Calculated properties

When a calcium atom occupying a silicon lattice site in zircon (ZrSiO$_{4}$) is calculated with DD-RSH-CAM (remark: the carriers may be the host's own; a charge may not be stable), the charge-state transition level (4+/3+) referenced to the VBM is 1.28 eV and the charge-state transition level (4+/3+) under the CBM is 6.72 eV.
When the band of the rock of CH3 bonded to N (the 2nd highest in wavenumber of 3 such; 2 modes per cell) at the reacting site before the step N-Hf(NH2)(NMe2)2* + NH3 → N-Hf(NH2)2(NMe2)* + HNMe2 (earlier: Hf(NMe2)4 binds at N-H and loses NMe2 as HNMe2, then NH3 replaces the grafted group's NMe2 with NH2, releasing HNMe2) on β-Si$_{3}$N$_{4}$(0001) with NH$_{2}$ and NH coverages of 6.0 and 6.0 nm⁻² (cell covering 1.5 square nanometres) is calculated with PBEsol (remark: such values missed their lab check in r2SCAN+rVV10), the intensity-weighted band center in the harmonic approximation is 1101 1/cm.
We ran optB88-vdW//rev-vdW-DF2 on the reaction HfCp(NH)Cl2* → Hf(HCl)CpNCl* on Hf/N-terminated HfN(100) (remark: the same calculation in rev-vdW-DF2 missed its lab check; no saddle, and the path may rise further) and found that its energy of the highest point on the proposed path relative to the adsorbed reactant is 3.19 eV.
When a pair made of a germanium atom occupying a silicon lattice site and a beryllium atom occupying a silicon lattice site in 4H-SiC (4H host, defect of charge -2 at the Si site having 4 C atoms between 1.89 and 1.90 Å away) is calculated with r²SCAN, the Bader partial charge q on one carbon atom lying 1.1 Å from the defect center is -2.43 e, the 2-atom average of the C net atomic charge (Bader) at 2.4 Å from the defect center is -2.79 e, the 2-atom average of the C net atomic charge (Bader) at 2.5 Å from the defect center is -2.48 e, the 2-atom average of the Si net atomic charge (Bader) at 2.6 Å from the defect center is 2.77 e, the 2-atom average of the Si net atomic charge (Bader) at 2.7 Å from the defect center is 2.77 e and the Bader partial charge q on one carbon atom lying 3.3 Å from the defect center is -2.79 e.
We ran binary-encounter-Bethe (BEB) theory on G0W0 levels//ωB97X-D3(BJ) on gaseous SbH2Ph (name: dihydrido(phenyl)antimony) (remark: this method missed its lab check) and found that its peak value of the total electron ionisation cross-section Q$_{ion}$ is 19.7 Å².
We ran DD-r²SCAN on W on Hf's site next to a vacancy of O in monoclinic HfO2 [P21/c] (on the O site with 4 Hf neighbours at a mean 2.20 Å, net spin 2 μB at charge 0 and 3 μB at charge -1, in a metastable form at charge -1) (remark: such values missed their lab check) and found that its vertical emission energy for radiative capture of an electron by the defect in charge state 0 is 0.07 eV and its vertical optical ionization energy, electron to the conduction band, initial charge state -1 is 1.73 eV.
We ran r²SCAN+rVV10 on the ligand transfer F* + SiHCl(CH3)2 → H* + SiFCl(CH3)2, which hands H to a top Li atom (originally bonded to 5 F) on (100) LiF surface (simulation cell with a 1.18 nm² cross-section parallel to the surface) (remark: not checked against measurements; a surface atom is also pulled from its site) and found that its reaction energy before product desorption, relative to the separated reactants is 2.34 eV.
We ran RPBE//rev-vdW-DF2 on the reaction Al(N(CH3)2)2* → Al(N(CH3)2)* + N(CH3)2* on Al/Cu-terminated θ-CuAl2(101) (remark: this method puts whole depositions too far uphill) and found that its ΔE of reaction with adsorbates at infinite separation is -0.19 eV.
When the reaction CH3OH* + F* → CH3O* + HF* on Mo(321) precovered with 10.8 F per nm² (1.11 nm² cell) is calculated with RPBE//rev-vdW-DF2, the activation barrier from reactants adsorbed at infinite separation is 0.36 eV and the E$_{TS}$ − E(separately adsorbed products) is 0.47 eV.
When an atom of hydrogen bound to the silicon-terminated (111) face of NiSi$_{2}$ already covered with 15.6 nickel atoms per square nanometer (1.15 nm² of surface per periodic cell) is calculated with r²SCAN+rVV10//rev-vdW-DF2 (remark: the same calculation in rev-vdW-DF2 missed its lab check on clean surfaces), the ΔE$_{f}$ (vs. H$_{2}$(g)) is -0.08 eV and the adsorption energy relative to that on the clean surface (positive = destabilized) is 0.34 eV.
When the decomposition Al(CH$_{3}$)$_{2}$Cl* → Al(CH$_{3}$)Cl* + CH$_{3}$* on CuAl(001) in its η2 phase (Al/Cu-terminated, axes b < c < a) is calculated with r²SCAN+rVV10//rev-vdW-DF2 (remark: this method puts whole depositions too far uphill), the ΔE of reaction with adsorbates at infinite separation is 0.09 eV.
We ran HSE06-D3(BJ)//r²SCAN+rVV10 on the etch step (*O)3Si(CH3) + Cl(g) → (*O)3Si(CH2•) + HCl(g) (Cl• taking H) on α-cristobalite SiO2(101) with 4.9 single silanols per nm² (1.63 nm² cell) (remark: this method missed its lab check on barriers; semilocal DFT tends to lower or remove radicals' barriers) and found that its ΔE‡ relative to the adsorbed reactants is 0.05 eV and its effective activation energy E$_{a}$,eff (largest rise from any state to any subsequent state, desorption included) is 0.33 eV.
We ran r²SCAN-D4//ωB97X-D3(BJ) on the homogeneous gas reaction in which RuOF$_{4}$ and BCl$_{3}$ swap ligands to yield RuOClF$_{3}$ and BCl$_{2}$F (remark: not checked against measurements) and found that its enthalpy change from reactants to products at 298 K is -95.7 kJ/mol.
We ran r²SCAN with semicore states on an O atom (bonded to 1 In and 2 Ga at 1.88 to 2.15 Å) in indium gallium oxide (amorphous, 1 In per 1 Ga) (quenched structure 6, no defects) (remark: such values missed their lab check; a learned potential made the glass) and found that its ¹⁷O NMR quadrupolar coupling parameter C_Q is 5.66 MHz.
When H interstitial near the interfaces of ZrO$_{2}$ on SiO$_{2}$ on Si(001) (1.3 Å into the amorphous SiO2 from interface 1, the upper (001) face of Si against SiO2, bonded to 1 O at charge +1, bonded to 1 Si at charge -1, Fermi level at the VBM of Si, against H2 molecules) is calculated with HSE06 (remark: one site in one model; not checked against measurements), the E^f (q = +1) is 0.69 eV.
We ran rev-vdW-DF2 on an ordered monolayer of the carboxylic acid C7HF5O2 (R-COOH → RCOO* + ½ H2, R = pentafluorophenyl) on pristine (0001) facet of Ru (3.17 molecules/nm², 2 per cell) and found that its ⟨N$_{bonds}$⟩ (molecule–surface) is 2 per molecule and its mean bonding distance between oxygen in the molecule and ruthenium in the surface is 2.09 Å.
When the F-O pair (F off-centre on a vacant Si site and O off-centre on a vacant Ni site) in NiSi [Pnma, #62] (MnP type structure, 96-site supercell, 2.45 Å apart, on lattice sites 2.31 Å apart, sharing no host neighbours, F beside 3 Ni, O beside 2 Si) is calculated with PBEsol on rescaled r²SCAN geometries (remark: not checked against measurements; may include binding to the vacancies beside the guests; the interaction reaches far, so further shells and periodic images may matter), the binding energy E$_{b}$ (positive values indicate an attractive interaction) is 0.586 eV.
When the reaction SiH3Cl* → SiH2Cl* + H* on Si-terminated TaSi2(10-12) precovered with 7.9 CH3 per nm² (1.53 nm² cell) is calculated with rev-vdW-DF2 (remark: this method missed its lab check on clean surfaces' barriers; the surface itself rearranges; the layer has a lower arrangement that the search missed), the E$_{TS}$ − E(separately adsorbed products) is 1.15 eV.
We ran r²SCAN with semicore states on an O atom (bonded to 2 In and 2 Ga at 1.93 to 2.24 Å) in indium gallium oxide (amorphous, 3 In per 1 Ga) (quenched structure 7, no defects) (remark: such values missed their lab check; a learned potential made the glass) and found that its ¹⁷O NMR quadrupolar coupling parameter C_Q is 1.96 MHz.
We ran ωB97M-V/C-PCM//B3LYP-D4 on cleavage of B-O in B(OH)F-OSi(OH)$_{3}$ (cluster model for borosilicate glass) by HF alongside HCl, in water (reactants plus 3 explicit H2O, preformed etchant complex conc. 1 M, associative mechanism) (remark: this method missed its lab check; in ωB97M-V/SMD it lies below a neighboring minimum, so is no barrier from that side) and found that its G$_{rel}$ of the 2nd TS (H transfer, 25 °C, reference: reactants at infinite separation) is 6.4 kJ/mol.
When Ge on Al's site next to Zn on Al's site in wurtzite AlN [P63mc] (charge -1, spin 1/2, about C1 symmetry, nucleus: Al with 4 N at 1.89 to 1.90 Å, 5.21 Å from the atom with the most spin) is calculated with PBEsol on HSE06 geometries (remark: this charge is never the stable one; the isotropic part lacks core polarization), the ²⁷Al isotropic hyperfine coupling constant is 16.6 MHz and the axial part b of the aluminum-27 hyperfine interaction (A∥ = A$_{iso}$ + 2b) is 0.34 MHz.
When Sn on Ga's site next to a vacancy of Ga in zinc-blende GaAs [F-43m] (charge -1, spin 1/2, about C1 symmetry, nucleus: As with 4 Ga at 2.45 to 2.48 Å, 4.09 Å from the atom with the most spin) is calculated with DD-PBE0 on HSE06 geometries (remark: probably depends on the cell's size; sensitive to the k-mesh), the C$_{Q}$(⁷⁵As) is 11.6 MHz and the spin-up minus spin-down electron count in the atom's Voronoi cell is 0.043 electrons.
When the elementary step HCHO* → CH$_{2}$* + O* on the Si-terminated (210) surface of HfSi (cell with b < c < a) is calculated with RPBE//rev-vdW-DF2, the activation barrier relative to the adsorbed reactant is 0.91 eV and the transition-state energy referenced to the vapour-phase reactant is -0.29 eV.
We ran PBEsol on r²SCAN geometries on Si_W substitutional defect in amorphous W$_{39}$Si$_{23}$N$_{38}$ (averaged over sites) (remark: not checked against measurements; a learned potential made the glass; only 2 sites gave a value; sites were chosen for an easy hop of the host's atom) and found that its binding energy with an adjacent tungsten vacancy, positive when binding is favorable is 0.03 eV and its ΔE$_{a}$ vs W self-diffusion, vacancy hop (barrier difference − binding) is -0.52 eV.
When vacancy-mediated cadmium diffusion in RuTi [Pm$\bar{3}$m, #221] (replacing titanium, with a titanium-site vacancy as its partner) is calculated with RPBE on r²SCAN geometries (remark: not checked against measurements; may not be converged with the cell's size), the binding energy of the solute–vacancy pair (positive values mean binding) is -0.26 eV.
We ran DD-PBE0 on HSE06 geometries on Li on Al's site in alpha-Al2O3 [R-3c] (charge -1, spin 1/2, about C1 symmetry, nucleus: O with 3 Al at 1.80 to 1.86 Å and 1 Li at 2.23 Å, 2.69 Å from the atom with the most spin) and found that its isotropic hyperfine parameter a for ¹⁷O is -4.41 MHz, its ¹⁷O dipolar hyperfine coupling T (A∥ = a$_{iso}$ + 2T) is -4.20 MHz, its ¹⁷O nuclear quadrupole coupling e²Qq/h is 3.67 MHz and its spin-up minus spin-down electron count in the atom's Voronoi cell is 0.021 electrons.
When an ordered monolayer of the sulfonic acid C8H18O3S (R-SO3H → RSO3* + H*, R = octyl, H* on a surface anion) on bare tetragonal SrTiO3(001), TiO2-ended (2.2 molecules/nm², 2 per cell) is calculated with rev-vdW-DF2 (remark: this kind of calculation missed its lab check; such tilts were far too large), the average cant angle of the tails, measured from the surface normal is 68 °.
We ran r²SCAN ΔSCF on r²SCAN+rVV10 geometries on a surface Ni atom (bonded to 9 Ni, and to C and Mo of the adsorbate; 0.1 Å above the adsorbate-free surface's top heavy atom; one of 2 alike) beside reacted Mo(CO)6 (split into C5MoO5 (on Ni) and CO (on Ni)) on bare Ni(111) (coverage 1.20 per nm²) (remark: its lab check passed, but had no case like this; its calibration, in a metal, may not carry over; other products may be lower; about the mean of a spin-split line) and found that its Ni 2p3/2 binding energy (referenced to the Fermi level, calibrated to one measured line) is 851.94 eV.
We ran r²SCAN on F on O's site next to Si on Ge's site in α-quartz GeO2 [P3121] (charge +1) and found that its Bader partial charge q on one oxygen atom lying 3.5 Å from the defect center is -1.45 e, its Bader partial charge q on one germanium atom lying 3.5 Å from the defect center is 2.52 e, its Bader partial charge q on one oxygen atom lying 3.8 Å from the defect center is -1.26 e, its Bader partial charge q on one germanium atom lying 3.8 Å from the defect center is 2.52 e, its Bader partial charge q on one germanium atom lying 3.9 Å from the defect center is 2.54 e and its Bader partial charge q on one oxygen atom lying 4.2 Å from the defect center is -1.28 e.
When amorphous indium gallium oxide (In:Ga = 1:2 in atomic ratio) with interstitial oxygen (where, in charge state 0, a peroxide bond joins an O with 1.91 and 1.94 Å bonds to Ga and an O with 1.99 and 2.03 Å bonds to Ga, E$_{F}$ at the conduction band bottom, referenced to half the energy of O$_{2}$) is calculated with HISS (remark: a learned potential made the glass; not checked against measurements, and a related check on crystals missed; one site in one model; includes a lasting rearrangement of the glass), the defect formation energy E^f[X^q] for q = -2 is -2.09 eV.
We ran harmonic transition-state theory on RPBE//rev-vdW-DF2 on IrCl(CO)$_{3}$* → IrCl(CO)$_{2}$* + CO* on Ir(111) precovered with 7.8 Si atoms/nm² (1.03 nm² of surface per periodic cell) (remark: a bond is so stretched that an adsorbate may be little more than its pieces; it may split as it lands; the barrier may be far too high, as the path may not begin at the reactant's lowest pose; only an estimate, as no saddle converged; may be too fast, as any rise to the separated fragments isn't counted) and found that its log10 of the forward rate coefficient in s⁻¹ at 200 °C is 6.6, its log10 of the forward rate coefficient in s⁻¹ at 300 °C is 7.7 and its log10 of the forward rate coefficient in s⁻¹ at 400 °C is 8.5.
We ran r²SCAN ΔSCF on r²SCAN+rVV10 geometries on an O atom (bonded to C, and to 2 W of the surface) of intact adsorbed RuCpEt(CO)2 on pristine tungsten (110) substrate (adsorption density 0.88 nm⁻²) (remark: its lab check passed, but had no case like this) and found that its O 1s binding energy (referenced to the Fermi level, calibrated to one measured line) is 531.47 eV.